| Crystal | Symmetry | Case | Theory | Remark | Result |
|---|---|---|---|---|---|
| MgGaAlO4 | C2/m | Sn-on-Ga substitution (Sn_Ga), 1 in 6 | HSE06 | - | calculated largest gap near EF 3.561 eV; calculated energy separation between the highest filled and lowest empty states 0.456 eV; total spin magnetic moment of the cell 1 μB; largest local spin magnetic moment μ_spin 0.211 μB |
| (0001)-oriented Ba3CrN3 surface | P63/m | 13.5 Å film | OFR2 | doubtful: it includes the strain energy of another functional's geometry | surface formation energy 0.62 J m-2 |
| InSnTe | R-3m | free-standing 2D crystal, 2 layers | SG4 | - | ionization potential (IP) 4.58 eV |
| HfTaSe3Te | P3m1 | neutral Se vacancy (site 3 of 3), 24-atom cell, from the pure elements | rVV10 | - | energy of formation 3.28 eV |
| Sc4CoSb | C2/c | - | PET-OMat-S+D3(BJ) (machine-learned potential) | - | volume per atom 20.7 A^3/atom |
| SrTcO3 | C2/m | (100) surface, 6.1 Å film | HLE17 | - | calculated energy gap 0.92 eV |
| Sc2Cu3Ga | R-3m | Li substituting for Ga, 1 in 4 | r2SCAN | - | cell parameter a 5.084 Å; lattice parameter c 12.29 Å; average bond length at the dopant site (6 nearest neighbors) 2.505 Å; ΔV/V (per-atom volumes) 0.149 % |
| NbSe3 | P21/m | - | rev-vdW-DF2 | - | volume per atom 21.3 A^3/atom |
| Ca3AuIn3Ge2 | P31m | - | r²SCAN+rVV10 | - | near-Fermi-level density of states (DOS, window half-width ≈ 0.4 eV) 0.193 states/eV per atom |
| Ca2Pt2Sn | Immm | - | r2SCAN | - | volume per atom 22.6 A^3/atom |
| Mg3Rh2NiIn3 | P-62m | - | PBEsol+DMFT | - | largest lasting magnetic moment of any d shell in the paramagnetic regime 0.052 μB; largest unscreened (instantaneous) d-shell local moment 1.043 μB; quasiparticle mass enhancement 1/Z 1.101 |
| Ag2HgBr4 | I-42m | - | HSE06 | - | cell parameter a 6.292 Å; lattice parameter c 12.12 Å |